Calculated properties

DFT (r2SCAN) predicts that CeO48Sn16TcZr6 (space group #162) (remark: the magnetic order is undecided) has a net magnetic moment of 0.04 μB/atom.

DFT (PBEsol) predicts that As4W5 (space group #87) has a net magnetic moment of 0.00 μB/atom.

DFT (r2SCAN) predicts that Au9N16Ti24 (space group #8) (remark: the magnetic order is undecided) has a net magnetic moment of 0.09 μB/atom.

r²SCAN+rVV10 gives SbSc2Te (space group #194) a net magnetic moment of 0.00 μB/atom.